{"formula": "ZrSn(BO3)2", "sg": "R-3", "xc": "HSE06 hybrid DFT", "calculated least direct gap [eV]": 4.59}
{"formula": "C40 tantalum disilicide", "sg": "P6_222", "xc": "r²SCAN+rVV10", "density [g/cm³]": 9.16, "energy above competing phases [meV/atom]": -122, "cohesive energy [eV/atom]": 6.48, "states at Fermi level [per eV per atom]": 0.31, "observed": "density = 9.14 g/cm³ (given as specific gravity)"}
{"formula": "TlCrReO8", "sg": "P-3", "xc": "r²SCAN+rVV10", "energy of formation [eV/atom]": -1.48}
{"formula": "Mg5CdSn6As12", "sg": "I-4", "xc": "HSE06 hybrid DFT", "calculated least direct gap [eV]": 0.72, "calculated band gap with spin-orbit coupling [eV]": 0.64}
{"formula": "Pt8Zn", "sg": "I4/mmm", "case": "(411) face", "xc": "r2SCAN meta-GGA", "work function [eV]": 5.42}
{"formula": "Cs2Ni(CN)4", "sg": "I4/mcm", "xc": "r2SCAN meta-GGA", "net moment [μB/atom]": 0.00}
{"formula": "lithium hexafluorostannate", "sg": "P-31m", "xc": "r²SCAN+rVV10", "density-of-states mass of the electrons [mₑ]": 0.79, "density-of-states mass of the holes [mₑ]": 19.73, "electrons' least distance to the next band, among the states near their edge [eV]": 4.66, "electron mass in the lightest direction [mₑ]": 0.79, "electron mass in the heaviest direction [mₑ]": 0.84, "distance from the electrons' edge to the other spin's [eV]": 0.00}
{"formula": "ZnBeSe2", "sg": "I-42d", "xc": "r2SCAN meta-GGA", "net moment [μB/atom]": 0.00}
{"formula": "NaTi2Ta2N5", "sg": "C2/m", "xc": "r2SCAN meta-GGA", "net moment [μB/atom]": 0.00}
{"formula": "Mg5Rh6As6", "sg": "Im-3m", "xc": "GGA-PBEsol", "shear modulus [GPa]": 53, "Young's modulus [GPa]": 138}
{"formula": "ZnRe3N6", "sg": "P63/mcm", "xc": "GGA-PBEsol", "net moment [μB/atom]": 0.00}
{"formula": "KNaLa2V2O8", "sg": "P4/nmm", "xc": "r2SCAN meta-GGA", "calculated band gap [eV]": 0.71}